Calculated properties

amorphous Si0.8Ta0.2O1.28N0.55 on GaN by r2SCAN meta-GGA (remark: a learned potential made the glass) → ρ (insulator) 3.56 g/cc, ε_∞ of the gate dielectric 2.97
amorphous Al0.6Ho0.4O1.5 on GaN by r2SCAN meta-GGA (remark: a learned potential made the glass) → ρ (insulator) 5.56 g/cc, ε_∞ of the gate dielectric 3.14
interface between amorphous Al2Sn2O7 and gallium nitride by r2SCAN meta-GGA (remark: a learned potential made the glass) → ρ (insulator) 4.81 g/cc, ε_∞ of the gate dielectric 3.38
amorphous Al0.8B0.2O1.5 on GaN by r2SCAN meta-GGA (remark: a learned potential made the glass) → ρ (insulator) 2.67 g/cc, ε_∞ of the gate dielectric 2.52
interface between amorphous Hf0.8In0.2O1.9 and gallium nitride by r2SCAN meta-GGA (remark: a learned potential made the glass) → ρ (insulator) 8.59 g/cc, ε_∞ of the gate dielectric 4.12
amorphous GaYO3 on 4H-SiC by r2SCAN meta-GGA (remark: a learned potential made the glass) → ρ (insulator) 4.96 g/cc, ε_∞ of the gate dielectric 3.52
interface between amorphous B0.6Lu0.4O1.5 and gallium nitride by r2SCAN meta-GGA (remark: a learned potential made the glass) → ρ (insulator) 5.34 g/cc, ε_∞ of the gate dielectric 2.79
interface between amorphous lanthanum stannate and gallium nitride by r2SCAN meta-GGA (remark: a learned potential made the glass) → ρ (insulator) 6.25 g/cc, ε_∞ of the gate dielectric 4.01
interface between amorphous LaO0.91N0.39 and 4H-SiC by r2SCAN meta-GGA (remark: a learned potential made the glass) → ρ (insulator) 5.76 g/cc, ε_∞ of the gate dielectric 5.00
interface between amorphous Si0.6Al0.4O1.8 and 4H-SiC by r2SCAN meta-GGA (remark: a learned potential made the glass) → ρ (insulator) 2.33 g/cc, ε_∞ of the gate dielectric 2.23
amorphous Hf0.8Ho0.2O1.63N0.18 on GaN by r2SCAN meta-GGA (remark: a learned potential made the glass) → ρ (insulator) 8.97 g/cc, ε_∞ of the gate dielectric 4.31
interface between amorphous Nb0.6Ga0.4O2.1 and 4H-SiC by r2SCAN meta-GGA (remark: a learned potential made the glass) → ρ (insulator) 3.72 g/cc, ε_∞ of the gate dielectric 3.42
interface between amorphous Ho0.6Al0.4O1.5 and gallium nitride by r2SCAN meta-GGA (remark: a learned potential made the glass) → ρ (insulator) 6.58 g/cc, ε_∞ of the gate dielectric 3.37
interface between amorphous Si0.9Dy0.1O1.95 and 4H-SiC by r2SCAN meta-GGA (remark: a learned potential made the glass) → ρ (insulator) 2.78 g/cc, ε_∞ of the gate dielectric 2.26
interface between amorphous Y0.6Ge0.4O1.7 and gallium nitride by r2SCAN meta-GGA (remark: a learned potential made the glass) → ρ (insulator) 4.71 g/cc, ε_∞ of the gate dielectric 3.37
amorphous La0.5Ti0.5O1.07N0.46 on 4H-SiC by r2SCAN meta-GGA (remark: a learned potential made the glass) → ρ (insulator) 5.06 g/cc, ε_∞ of the gate dielectric 5.13
interface between amorphous Sc0.5Sn0.5O1.07N0.46 and 4H-SiC by r2SCAN meta-GGA (remark: a learned potential made the glass) → ρ (insulator) 4.81 g/cc
interface between amorphous yttrium oxide and 4H-SiC by r2SCAN meta-GGA (remark: a learned potential made the glass) → ρ (insulator) 5.00 g/cc, ε_∞ of the gate dielectric 3.81
amorphous Mg0.7Zr0.3O1.3 on 4H-SiC by r2SCAN meta-GGA (remark: a learned potential made the glass) → ρ (insulator) 3.92 g/cc, ε_∞ of the gate dielectric 3.46
interface between amorphous Si0.6Zn0.4O1.6 and 4H-SiC by r2SCAN meta-GGA (remark: a learned potential made the glass) → ρ (insulator) 3.03 g/cc, ε_∞ of the gate dielectric 2.44
interface between amorphous Nb0.8Si0.2O2.4 and 4H-SiC by r2SCAN meta-GGA (remark: a learned potential made the glass) → ρ (insulator) 3.07 g/cc, ε_∞ of the gate dielectric 3.21
interface between amorphous Al0.8Hf0.2O0.97N0.42 and gallium nitride by r2SCAN meta-GGA (remark: a learned potential made the glass) → ρ (insulator) 4.65 g/cc, ε_∞ of the gate dielectric 3.59
amorphous Ta0.8Al0.2O2.3 on GaN by r2SCAN meta-GGA (remark: a learned potential made the glass) → ρ (insulator) 6.38 g/cc, ε_∞ of the gate dielectric 3.74
interface between amorphous titanium dioxide and 4H-SiC by r2SCAN meta-GGA (remark: a learned potential made the glass) → ρ (insulator) 3.38 g/cc, ε_∞ of the gate dielectric 4.89